Simulation summary

We ran r²SCAN+rVV10 on Ag3AuTe2 (P-1, No. 2) and found that its resistivity times mean free path along worst axis is 88.2 ×10⁻¹⁶ Ω m².

When Ni4RhZr (F-43m, No. 216) is calculated with DFT (r2SCAN), the plasma frequency is 3.14 eV, the rms Fermi velocity is 2.27 ×10⁵ m/s, the resistivity times mean free path is 12.4 ×10⁻¹⁶ Ω m² and the spin polarisation of current is -8 %.

When GeMg2O4 (Fddd, No. 70) is calculated with r²SCAN shifted to the HSE06 gap, the onset of direct absorption at 1 per μm is 5.06 eV, the theoretical onset above band gap is 0.07 eV, the onset of direct absorption at 10 per μm is 5.94 eV, the direct absorption at 589 nm is 0.00 per μm and the efficiency of an ideal solar cell 0.5 μm thick by direct absorption is 0.0 %.

When Cu2Te2Y7 (Imm2, No. 44) is calculated with DFT (r2SCAN), the volume is 27.3 Å³ per atom.